DFT results

- Co4WNb (space group F-43m, No. 216), +3% strain along the [001] axis, no transverse cell relaxation: PBEsol mean nearest-neighbour (NN) spacing 2.459 Å, smallest first-neighbour distance of cobalt 2.320 Å, longest center-to-vertex distance in the Co coordination polyhedron 2.369 Å
- SnZrBa2O6 (space group P4/mmm, No. 123), +1% strain along the [100] axis, no transverse cell relaxation: r2SCAN (remark: doubtful) reciprocal of the direction-averaged inverse hole effective mass 1.406 mₑ